Simulation summary

wurtzite MgO with 8 Be for Mg in 16 formula units, lowest arrangement found, stress-free, space group Pca21
functional: r2SCAN+rVV10
remark: not checked against measurements; the wurtzite cell's phonons weren't tested
mean bond length of Mg: 2.024 Å
effective coordination number of Mg: 4.5
mean bond length of Be: 1.641 Å
effective coordination number of Be: 3.9